DFT results

Nb₆TaW₃ (#11); r2SCAN+rVV10; work of adhesion to Zn(0001) (r2SCAN+rVV10): 3.28 J/m^2; r2SCAN+rVV10 wetting ratio with Zn(0001): 2.75
Cr₃TaTiV (#160), partner: Zn(0001); r2SCAN+rVV10; work of adhesion to Zn(0001) (r2SCAN+rVV10): 3.96 J/m^2; r2SCAN+rVV10 wetting ratio with Zn(0001): 3.33